First-principles data

Crystal  Space group  Case  Theory  Remark  Result
m-Hf₀.₅Zr₀.₅O₂ (001) slab in vacuum (P21/c, 6 cation layers)  -  alternating Hf/Zr layers, coverage of 2 HF per 27 Å² surface cell on each side  one-shot HSE06 on r²SCAN+rVV10 orbitals and geometries  not checked against measurements  γ_surf (mean of both faces, relative to the crystal and free HF at 0 K) -0.67 J/m²; total energy referenced to the bulk monoclinic (P21/c) crystal and isolated HF molecules at T = 0 K -185.0 meV per cation; parent bulk phase energy with the monoclinic (P21/c) bulk set to zero 0.1 meV per cation; average adsorption energy E_ads per HF molecule, referenced to the clean slab (negative if favourable) -1.836 eV
a free-standing (100) film of 6 cation layers cut from polar orthorhombic (Pca21) HfO2  -  polar axis c, with 1 × (O replaced by 2 Cl) on each face per 25 Å² cell  one-shot HSE06 on r²SCAN+rVV10 orbitals and geometries  not checked against measurements  γ_surf (mean of both faces, relative to the crystal and free HCl and H2O at 0 K) 1.11 J/m²; total energy referenced to the monoclinic (P21/c) bulk crystal and isolated HCl and H₂O at T = 0 K 364.9 meV per cation; parent bulk phase energy with the monoclinic (P21/c) bulk set to zero 71.9 meV per cation; reaction energy relative to the bare film per O replaced by 2 Cl, consuming HCl and releasing H₂O (negative if favorable) -0.656 eV; shift in bulk-based ionization potential from the bare-slab value (averaged over both surfaces) 0.59 eV
tantalum trialuminide  I4/mmm, no. 139  (100) surface plane, axes: 3.8 × 3.8 × 8.6 Å  RPBE//rev-vdW-DF2  not checked against measurements  γ_surf 1.82 J/m²
copper  Fm3̄m, no. 225  (7 -1 1) surface, stepped surface with (100) terraces, unreconstructed  PBEsol  not checked against measurements  γ_surf 1.87 J/m²
scandium trialuminide  -  (223) surface plane, L12 structure, unreconstructed, vicinal to (111), lowest-energy edge termination in PBEsol at midway chemical potentials, whose least coordinated atom is Sc with 7 neighbours, with 0.33 more Sc atoms per period than the crystal and its terraces would have  PBEsol  not checked against measurements  γ_surf (chemical potentials midway between the pure elements' limits) 1.51 J/m²
m-ZrO₂ (1̄11) slab in vacuum (P21/c, 2 cation layers)  -  H₂O coverage of 4 per 44 Å² on each side  one-shot HSE06 on r²SCAN+rVV10 orbitals and geometries  the same calculation in r2SCAN+rVV10 missed its lab check  γ_surf (mean of both faces, relative to the crystal and free H2O at 0 K) -0.29 J/m²; average adsorption energy E_ads per H₂O molecule, referenced to the clean slab (negative if favourable) -0.906 eV
unsupported 2-cation-layer slab model of the (112̄0) surface of α-Al₂O₃ (corundum, R3̄c)  -  indices in the a, b, c = 4.8, 4.8, 13.0 Å setting, adsorbate-free  one-shot HSE06 on r²SCAN+rVV10 orbitals and geometries  not checked against measurements; it may have no barrier to the lower form; only metastable  γ_surf (mean of both faces) 2.02 J/m²; energy relative to the bulk α (corundum, R-3c) phase 1120.9 meV per cation
substrate-free film of 12 cation layers cut parallel to (112̄0) from a wurtzite-type AlN crystal (P63mc)  -  no adsorbates  one-shot HSE06 on r²SCAN+rVV10 orbitals and geometries  not checked against measurements  γ_surf (mean of both faces) 2.45 J/m²; ΔE vs. bulk WZ (P63mc) 340.5 meV per cation
iridium monosilicide  Pnma, no. 62  (101) surface plane, outer planes as cut: Si/Si/Si/Ir2 at depths of 0.0/1.0/1.5/1.7 Å, axes: 5.6 × 3.3 × 6.3 Å  optB88-vdW//rev-vdW-DF2  not checked against measurements  γ_surf (at mid-range chemical potentials) 2.32 J/m²
free-standing (010)-cut slab of Pbca TiO₂ (brookite) containing 3 layers of metal atoms  -  indices in the a, b, c = 9.2, 5.4, 5.1 Å setting, adsorbate-free  one-shot HSE06 on r²SCAN+rVV10 orbitals and geometries  not checked against measurements  γ_surf (mean of both faces) 0.88 J/m²
cobalt disilicide  -  (111) surface plane, CaF2 structure, Si-terminated terrace (whole Si-Co-Si layer), without reconstruction  PBEsol  not checked against measurements  γ_surf 1.75 J/m²
free-standing rutile (P42/mnm) SnO₂(100) slab with 5 cation layers  -  no adsorbates  HSE06 on r²SCAN+rVV10 geometries  not checked against measurements  γ_surf (mean of both faces) 1.32 J/m²; energy relative to bulk rutile (P42/mnm) 502.5 meV per cation; vacuum-level difference ΔE_vac between the two sides (absolute value) 0.00 eV